Calculated properties

Q: What does PBEsol give for rhombohedral Mg$_{3}$N in #167?
A: The magnetic moment per atom is 0.00 Bohr magnetons per atom.

Q: What does r2SCANh give for orthorhombic PtGeP$_{2}$ in #60?
A: The magnetic moment per atom is 0.00 Bohr magnetons per atom.

Q: What does r2SCAN+rVV10 give for SrHfP2 in R-3m?
A: The magnetic moment per atom is 0.00 Bohr magnetons per atom.

Task: estimate the PBEsol result for trigonal V$_{3}$C$_{8}$O$_{6}$ in #162 (remark: the magnetic order is undecided).
Answer: magnetic moment per atom 0.19 Bohr magnetons per atom

Q: What does r2SCAN+rVV10 give for K2NiF4-type CdRb$_{2}$Cl$_{4}$?
A: The magnetic moment per atom is 0.00 Bohr magnetons per atom.

Task: estimate the r2SCAN result for tetragonal AlSi$_{2}$C$_{4}$P in #121.
Answer: magnetic moment per atom 0.00 Bohr magnetons per atom

Task: estimate the r2SCAN result for tetragonal AlInMnS$_{4}$ in #82.
Answer: magnetic moment per atom 0.00 Bohr magnetons per atom

Task: estimate the r2SCAN result for monoclinic RhPtAgO$_{4}$ in #10.
Answer: magnetic moment per atom 0.00 Bohr magnetons per atom

Q: What does r2SCAN+rVV10 give for rhombohedral CdGe$_{6}$Te$_{7}$ in #160?
A: The magnetic moment per atom is 0.00 Bohr magnetons per atom.

Task: estimate the r2SCAN result for rhombohedral Sc$_{3}$Mg$_{2}$BiS$_{8}$ in #166.
Answer: magnetic moment per atom 0.00 Bohr magnetons per atom

Task: estimate the r2SCAN result for TaRe3C2 in P-6m2.
Answer: magnetic moment per atom 0.00 Bohr magnetons per atom

Task: estimate the PBEsol result for rhombohedral Nb$_{2}$ZrScN$_{4}$ in #166.
Answer: magnetic moment per atom 0.00 Bohr magnetons per atom